{"compound": "the reaction CH3N(CH2)CHCHN(CH3)CH3* → CH3N(CH2)CHCHN(CH2)CH3* + H* on Ni-terminated δ-Ni2Si(100) (axes b < a < c)", "method": "harmonic transition-state theory on r2SCAN+rVV10//rev-vdW-DF2", "remark": "the same calculation in rev-vdW-DF2 missed its lab check on barriers", "log₁₀ of the forward rate constant kf (s⁻¹) at 200 °C": 7.7, "log₁₀ of the forward rate constant kf (s⁻¹) at 300 °C": 8.6, "log₁₀ of the forward rate constant kf (s⁻¹) at 400 °C": 9.2, "lg(k_rev/s⁻¹) at 300 °C, site-normalised, unit coverages": 8.1}
{"compound": "reaction AlH2(dmap)* → AlH(dmap)* + H* on Al-terminated θ-CuAl2(001)", "system": "dmap: 1-dimethylamino-2-propoxide", "method": "harmonic transition-state theory on rev-vdW-DF2", "remark": "this method missed its lab check on barriers", "log₁₀ of the forward rate constant kf (s⁻¹) at 200 °C": 7.2, "log₁₀ of the forward rate constant kf (s⁻¹) at 300 °C": 8.4, "log₁₀ of the forward rate constant kf (s⁻¹) at 400 °C": 9.2, "lg(k_rev/s⁻¹) at 300 °C, site-normalised, unit coverages": 10.3, "log10 of the reaction probability per incident gas molecule at 300 °C": 0.0}
{"compound": "cyclo[C(CC)CHCHC(CH)CHCH]* → cyclo[C(C)CHCHC(CC)CHCH]* + H* on Ru(0001)", "method": "harmonic transition-state theory on RPBE//rev-vdW-DF2", "log₁₀ of the forward rate constant kf (s⁻¹) at 200 °C": 8.5, "log₁₀ of the forward rate constant kf (s⁻¹) at 300 °C": 9.3, "log₁₀ of the forward rate constant kf (s⁻¹) at 400 °C": 10.0, "lg(k_rev/s⁻¹) at 300 °C, site-normalised, unit coverages": 7.1}
{"compound": "TiSi2(131) surface step N(CH3)2(ad) → CH3NCH2(ad) + H(ad) (Strukturbericht C54, Si/Ti-terminated, cell edges a < b < c)", "method": "harmonic transition-state theory on RPBE//rev-vdW-DF2", "log₁₀ of the forward rate constant kf (s⁻¹) at 200 °C": -2.8, "log₁₀ of the forward rate constant kf (s⁻¹) at 300 °C": -0.4, "log₁₀ of the forward rate constant kf (s⁻¹) at 400 °C": 1.4, "lg(k_rev/s⁻¹) at 300 °C, site-normalised, unit coverages": 3.4}
{"compound": "CH2OH(ads) → CHOH(ads) + H(ads) on NiSi(111) with mixed Ni/Si termination", "method": "harmonic transition-state theory on optB88-vdW//rev-vdW-DF2", "remark": "the same calculation in rev-vdW-DF2 missed its lab check on barriers; the barrier may be too low, as DFT didn't follow the whole path", "log₁₀ of the forward rate constant kf (s⁻¹) at 200 °C": 1.0, "log₁₀ of the forward rate constant kf (s⁻¹) at 300 °C": 3.2, "log₁₀ of the forward rate constant kf (s⁻¹) at 400 °C": 4.8, "lg(k_rev/s⁻¹) at 300 °C, site-normalised, unit coverages": 3.5}
{"compound": "surface reaction CCHCH2O* + O* ⟶ CCHCHO* + OH* on the Co(0001) slab", "method": "harmonic transition-state theory on r2SCAN+rVV10//rev-vdW-DF2", "remark": "the same calculation in rev-vdW-DF2 missed its lab check on barriers", "lg(kf/s⁻¹) at 200 °C, site-normalised, unit coverages": 2.9, "lg(kf/s⁻¹) at 300 °C, site-normalised, unit coverages": 4.7, "lg(kf/s⁻¹) at 400 °C, site-normalised, unit coverages": 6.0, "lg(k_rev/s⁻¹) at 300 °C, site-normalised, unit coverages": 4.8}
{"compound": "dissociation of BH2N(C(CH3)(NCH3))(CH3)* into Me-amd* and BH2* on Ni(111)", "system": "Me-amd: N,N'-dimethylacetamidinate", "method": "harmonic transition-state theory on rev-vdW-DF2", "remark": "this method missed its lab check on barriers", "log₁₀ of the forward rate constant kf (s⁻¹) at 200 °C": 4.5, "log₁₀ of the forward rate constant kf (s⁻¹) at 300 °C": 6.1, "log₁₀ of the forward rate constant kf (s⁻¹) at 400 °C": 7.2, "lg(k_rev/s⁻¹) at 300 °C, site-normalised, unit coverages": 9.8, "log10 of the reaction probability per incident gas molecule at 300 °C": 0.0}
{"compound": "CH3O* → HCHO* + H* on the Si-terminated TaSi2(10-12) surface", "method": "harmonic transition-state theory on r2SCAN+rVV10//rev-vdW-DF2", "remark": "the same calculation in rev-vdW-DF2 missed its lab check on barriers", "log₁₀ of the forward rate constant kf (s⁻¹) at 200 °C": -3.4, "log₁₀ of the forward rate constant kf (s⁻¹) at 300 °C": -0.6, "log₁₀ of the forward rate constant kf (s⁻¹) at 400 °C": 1.4}
{"compound": "reaction MoO2Cl2* + SiCl3* → MoO2Cl* + SiCl4* on Mo/Si-terminated tetragonal MoSi2(110)", "method": "harmonic transition-state theory on RPBE//rev-vdW-DF2", "lg(kf/s⁻¹) at 200 °C, site-normalised, unit coverages": 6.2, "lg(kf/s⁻¹) at 300 °C, site-normalised, unit coverages": 7.4, "lg(kf/s⁻¹) at 400 °C, site-normalised, unit coverages": 8.3, "lg(k_rev/s⁻¹) at 300 °C, site-normalised, unit coverages": 10.1}
{"compound": "SiHF3(ads) → SiHF2(ads) + F(ads) on the Mo(110) surface", "method": "harmonic transition-state theory on optB88-vdW//rev-vdW-DF2", "remark": "the same calculation in rev-vdW-DF2 missed its lab check on barriers; the path may rise further; it probably has a faster way to split; only an estimate, as no saddle converged", "log₁₀ of the forward rate constant kf (s⁻¹) at 200 °C": 11.2, "log₁₀ of the forward rate constant kf (s⁻¹) at 300 °C": 11.4, "log₁₀ of the forward rate constant kf (s⁻¹) at 400 °C": 11.5, "lg(k_rev/s⁻¹) at 300 °C, site-normalised, unit coverages": 1.9, "log10 of the reaction probability per incident gas molecule at 300 °C": -1.5}
{"compound": "dissociation of Mo((CH3)3CNH)(NH2)* into Mo(NH2)* and (CH3)3CNH* on Mo/N-terminated β-Mo2N(001)", "method": "harmonic transition-state theory on optB88-vdW//rev-vdW-DF2", "remark": "the same calculation in rev-vdW-DF2 missed its lab check on barriers; the program warned about an electronic state", "log₁₀ of the forward rate constant kf (s⁻¹) at 200 °C": 1.4, "log₁₀ of the forward rate constant kf (s⁻¹) at 300 °C": 3.4, "log₁₀ of the forward rate constant kf (s⁻¹) at 400 °C": 4.8}
{"compound": "reaction Ir(cyclo[CCH2CH2CHCHCH2CH2CH])(MeCp)* → Ir(MeCp)* + cyclo[CCH2CH2CHCHCH2CH2CH]* on Ir(111) precovered with 5.0 O per nm²", "system": "1.61 nm² cell", "method": "harmonic transition-state theory on r2SCAN+rVV10//rev-vdW-DF2", "remark": "the same calculation in rev-vdW-DF2 missed its lab check on clean surfaces' barriers; only an estimate, as no saddle converged", "log₁₀ of the forward rate constant kf (s⁻¹) at 200 °C": -8.9, "log₁₀ of the forward rate constant kf (s⁻¹) at 300 °C": -5.0, "log₁₀ of the forward rate constant kf (s⁻¹) at 400 °C": -2.3, "lg(k_rev/s⁻¹) at 300 °C, site-normalised, unit coverages": -9.3}
{"compound": "NH2NH(ads) → NH2N(ads) + H(ads) on HfN(100) with mixed Hf/N termination", "method": "harmonic transition-state theory on RPBE//rev-vdW-DF2", "remark": "the program warned about an electronic state", "log₁₀ of the forward rate constant kf (s⁻¹) at 200 °C": -6.5, "log₁₀ of the forward rate constant kf (s⁻¹) at 300 °C": -3.2, "log₁₀ of the forward rate constant kf (s⁻¹) at 400 °C": -0.9, "lg(k_rev/s⁻¹) at 300 °C, site-normalised, unit coverages": 0.9}
{"compound": "carbon-depositing step CH2C* → CH2* + C* on the (111) face of platinum", "method": "harmonic transition-state theory on optB88-vdW//rev-vdW-DF2", "remark": "the same calculation in rev-vdW-DF2 missed its lab check on barriers", "log₁₀ of the forward rate constant kf (s⁻¹) at 200 °C": -8.4, "log₁₀ of the forward rate constant kf (s⁻¹) at 300 °C": -4.6, "log₁₀ of the forward rate constant kf (s⁻¹) at 400 °C": -2.0, "lg(k_rev/s⁻¹) at 300 °C, site-normalised, unit coverages": 0.7}
{"compound": "the reaction C2H5* → CH3CH* + H* on Si/Ti-terminated Ti5Si3(0001)", "method": "harmonic transition-state theory on RPBE//rev-vdW-DF2", "remark": "its magnetic state may differ from rev-vdW-DF2's; the program warned about an electronic state; the barrier may be too low, as DFT didn't follow the whole path", "log₁₀ of the forward rate constant kf (s⁻¹) at 200 °C": 2.9, "log₁₀ of the forward rate constant kf (s⁻¹) at 300 °C": 4.7, "log₁₀ of the forward rate constant kf (s⁻¹) at 400 °C": 6.0, "lg(k_rev/s⁻¹) at 300 °C, site-normalised, unit coverages": -1.7}
{"compound": "reaction Ti(N(CH3)2)3Cp(NH)* → Ti(N(CH3)2)2Cp(NH)* + N(CH3)2* on N/Ti-terminated TiN(100)", "method": "harmonic transition-state theory on rev-vdW-DF2", "remark": "this method missed its lab check on barriers", "log₁₀ of the forward rate constant kf (s⁻¹) at 200 °C": 12.6, "log₁₀ of the forward rate constant kf (s⁻¹) at 300 °C": 12.6, "log₁₀ of the forward rate constant kf (s⁻¹) at 400 °C": 12.6, "lg(k_rev/s⁻¹) at 300 °C, site-normalised, unit coverages": -1.6}
{"compound": "decomposition SiI2* → SiI* + I* over Si-terminated IrSi(011), indexed with b < a < c", "method": "harmonic transition-state theory on optB88-vdW//rev-vdW-DF2", "remark": "the same calculation in rev-vdW-DF2 missed its lab check on barriers", "log₁₀ of the forward rate constant kf (s⁻¹) at 200 °C": 9.5, "log₁₀ of the forward rate constant kf (s⁻¹) at 300 °C": 10.1, "log₁₀ of the forward rate constant kf (s⁻¹) at 400 °C": 10.5, "log10 of the reaction probability per incident gas molecule at 300 °C": 0.0}
{"compound": "the reaction BH2F* → BHF* + H* on W(110)", "method": "harmonic transition-state theory on rev-vdW-DF2", "remark": "this method missed its lab check on barriers", "log₁₀ of the forward rate constant kf (s⁻¹) at 200 °C": 13.0, "log₁₀ of the forward rate constant kf (s⁻¹) at 300 °C": 13.1, "log₁₀ of the forward rate constant kf (s⁻¹) at 400 °C": 13.1, "lg(k_rev/s⁻¹) at 300 °C, site-normalised, unit coverages": 8.8, "log10 of the reaction probability per incident gas molecule at 300 °C": 0.0}
{"compound": "reaction AlCpI2* → AlCpI* + I* on Al-terminated Al3Ti(110)", "method": "harmonic transition-state theory on optB88-vdW//rev-vdW-DF2", "remark": "the same calculation in rev-vdW-DF2 missed its lab check on barriers; no saddle was found on the path", "log₁₀ of the forward rate constant kf (s⁻¹) at 200 °C": 12.8, "log₁₀ of the forward rate constant kf (s⁻¹) at 300 °C": 12.9, "log₁₀ of the forward rate constant kf (s⁻¹) at 400 °C": 13.1, "lg(k_rev/s⁻¹) at 300 °C, site-normalised, unit coverages": 13.1, "log10 of the reaction probability per incident gas molecule at 300 °C": 0.0}
{"compound": "the reaction CCCC* → CCC* + C* on Al/Co-terminated CoAl(110)", "method": "harmonic transition-state theory on rev-vdW-DF2", "remark": "this method missed its lab check on barriers", "log₁₀ of the forward rate constant kf (s⁻¹) at 200 °C": -3.1, "log₁₀ of the forward rate constant kf (s⁻¹) at 300 °C": -0.3, "log₁₀ of the forward rate constant kf (s⁻¹) at 400 °C": 1.7}
{"compound": "bond scission in Ta(HF)(NH)F2* to give Ta(NH)F2* and HF* on the N-terminated ε-TaN(10-11) slab", "method": "harmonic transition-state theory on rev-vdW-DF2", "remark": "this method missed its lab check on barriers; freeing the products takes more than this barrier; a reactant or product has no intact minimum", "log₁₀ of the forward rate constant kf (s⁻¹) at 200 °C": 11.0, "log₁₀ of the forward rate constant kf (s⁻¹) at 300 °C": 11.2, "log₁₀ of the forward rate constant kf (s⁻¹) at 400 °C": 11.4}
{"compound": "the reaction CH3N(CH)CH* → CH3NCH* + CH* on Al/Ir-terminated IrAl(110)", "method": "harmonic transition-state theory on rev-vdW-DF2", "remark": "this method missed its lab check on barriers", "log₁₀ of the forward rate constant kf (s⁻¹) at 200 °C": -2.3, "log₁₀ of the forward rate constant kf (s⁻¹) at 300 °C": 0.4, "log₁₀ of the forward rate constant kf (s⁻¹) at 400 °C": 2.2, "lg(k_rev/s⁻¹) at 300 °C, site-normalised, unit coverages": 2.8}
{"compound": "reaction Al(CH3)(Cp)* → Al(CH3)* + (Cp)* on Al/Ni-terminated NiAl(110)", "method": "harmonic transition-state theory on rev-vdW-DF2", "remark": "this method missed its lab check on barriers; the saddle is mainly another motion than the bond's breaking", "log₁₀ of the forward rate constant kf (s⁻¹) at 200 °C": 10.1, "log₁₀ of the forward rate constant kf (s⁻¹) at 300 °C": 10.4, "log₁₀ of the forward rate constant kf (s⁻¹) at 400 °C": 10.6, "lg(k_rev/s⁻¹) at 300 °C, site-normalised, unit coverages": 9.4}
{"compound": "the reaction SiF2I* → SiF2* + I* on Si-terminated tetragonal WSi2(112)", "method": "harmonic transition-state theory on rev-vdW-DF2", "remark": "this method missed its lab check on barriers; the saddle has no imaginary mode on a rigid slab; the surface itself rearranges", "log₁₀ of the forward rate constant kf (s⁻¹) at 200 °C": 11.6, "log₁₀ of the forward rate constant kf (s⁻¹) at 300 °C": 11.7, "log₁₀ of the forward rate constant kf (s⁻¹) at 400 °C": 11.7, "lg(k_rev/s⁻¹) at 300 °C, site-normalised, unit coverages": 8.4}